Simulation summary

r2SCAN meta-GGA gives CaGe₂S₄ [Pnma] an energy spacing of the two uppermost valence bands of 0.10 eV.

r2SCAN meta-GGA predicts that YPd₉Ga₂ [P4/mmm] has an Im ε_inter at ħω = 3 eV of 12 and an Im ε_inter at ħω = 5 eV of 7.1.

r2SCAN shifted to the HSE06 gap predicts that Sr2Zn7F18 [P-1] has a lowest photon energy with direct absorption coefficient α_dir ≥ 1 μm⁻¹ of 7.51 eV, a theoretical E_onset − Eg of 0.84 eV, a lowest photon energy with direct absorption coefficient α_dir ≥ 10 μm⁻¹ of 8.33 eV, an optical absorption coefficient for vertical transitions at a wavelength of 589 nm of 0.00 per μm and an ideal solar conversion efficiency of a 0.5 micron thick PV cell without phonon-assisted absorption of 0.0 %.

r2SCAN+U+rVV10 predicts that RbBiMn₂Cl₈ [P1̄] has a magnetization M of 0.00 Bohr magnetons per atom.

HSE06 hybrid DFT gives TlCrGeS3 [P21/m] a theoretical minimum direct energy gap of 1.12 eV.

r2SCAN meta-GGA predicts that ScHfZrCu [P4mm] has a DOS at the Fermi level of 1.00 per eV per atom.

r2SCAN meta-GGA gives Ca6CuZn [I4/mmm] a modulus of elasticity in shear of 14.0 GPa, a modulus of elasticity of 35.1 GPa, a Poisson's ratio (μ) of 0.26, a mass per unit volume of 2.35 g/cm³, an inverse volume compressibility of 24.1 GPa and a universal anisotropy factor AU of 0.21.

r2SCAN meta-GGA gives CsAgTeF₆ [P1] a hole effective mass along [011] of 5.1 m₀ and a hole effective mass along a* of 30 m₀.

r2SCAN+U gives Na₂TlMoF₆ [P2₁/c] an electron effective mass at 7° from the a axis of 0.70 m₀, a me* at 7° from the ab-plane normal of 1.0 m₀ and an electron mass parallel to the b-axis of 1.1 m₀.

r2SCAN meta-GGA gives Ti₂NbZn [P4/mmm] an absorption cross section per unit volume of a small sphere in water from 400 to 700 nm of 13 μm²/μm³ and an absorption cross section per unit volume of a small sphere in water from 700 to 1350 nm of 5.0 μm²/μm³.

r2SCAN meta-GGA predicts that MgZn2-type ZrRe₂ has a cell volume per atom of 17.4 Å3/atom.

r2SCAN+rVV10 predicts that Ge2SbTe4 [C2/m] has an enthalpy of formation of -0.01 eV atom⁻¹.